r²SCAN run on Ba3Si4 (P42/mnm), Cs substituting for Ba (site 2 of 3), 1 in 12 finished: ΔE_sub = 2.13 eV
revPBE+D3(BJ) run on antimony selenide (No. 62), P(Se) center (2-fold site), site fraction 1/24 (remark: doubtful: it includes the strain energy of another functional's geometry) finished: ΔE_sub = 1.43 eV
PET-OMat-S (machine-learned potential) run on LiO4Br, Cl(Br) center in a sheet, site fraction 1/4 finished: ΔE_sub = -1.56 eV
revTPSS run on TiSiC2 (No. 156), As(C) center (next to 1 Si and 3 Ti), ε_biaxial = -1.5%, strain plane (0001) in the ordered-cell basis, doping level 1/16 (remark: doubtful: it includes the strain energy of another functional's geometry) finished: ΔE_sub = 2.21 eV
DFT-LDA run on ordered ZrS1.5Se0.5 (No. 156), As(S) center (site 2 of 3), site fraction 1/12 finished: ΔE_sub = 2.23 eV
PET-OMAD-S (machine-learned potential) run on La4Pb3 (No. 220), Ag(Pb) center, site fraction 1/12 finished: ΔE_sub = 0.65 eV
GGA-PBE run on BiSbSe3, Ti substituting for Bi in a sheet, 1 in 4 (remark: doubtful: it includes the strain energy of another functional's geometry) finished: ΔE_sub = -1.36 eV
optB86b-vdW run on ordered AlSb0.25As0.75 (No. 215), P(Sb) center, site fraction 1/4 (remark: doubtful: it includes the strain energy of another functional's geometry) finished: ΔE_sub = -1.21 eV
GGA-PBE run on ZrNb3C4 (R-3m), Sc substituting for Nb (site 2 of 2), 1 in 12 finished: ΔE_sub = -0.65 eV
LAK run on TaNb3N4 (P-6m2), W substituting for Ta, 1 in 4 (remark: doubtful: it includes the strain energy of another functional's geometry) finished: ΔE_sub = 1.66 eV
r²SCAN+D3(BJ) run on Ge4Si3C3 (No. 8), Al(Ge) center (site 3 of 4), site fraction 1/12 (remark: doubtful: it includes the strain energy of another functional's geometry) finished: ΔE_sub = -1.28 eV
GGA-PBE run on Sc2InAlN4 (P2/m), Ti substituting for Sc (site 1 of 2), under -0.5% of biaxial strain in the (001) plane (on the ordered crystal's own axes), 1 in 8 (remark: doubtful: it includes the strain energy of another functional's geometry) finished: ΔE_sub = 0.84 eV
r²SCAN run on Hg3Zn3Se3Te2S (P31m), Al substituting for Zn, 1 in 9 finished: ΔE_sub = 0.47 eV
r²SCAN run on CaZn2Sb2 (No. 164), Sr(Ca) center, site fraction 1/6 (remark: doubtful: it includes the strain energy of another functional's geometry) finished: ΔE_sub = -0.19 eV
MACE-MPA-0 (machine-learned potential) run on marcasite-type osmium diantimonide, Ta(Os) center, site fraction 1/8 finished: ΔE_sub = 0.14 eV
r²SCAN run on Mg3S2Se (No. 164), Te(Se) center, site fraction 1/4 (remark: doubtful: it includes the strain energy of another functional's geometry) finished: ΔE_sub = 1.55 eV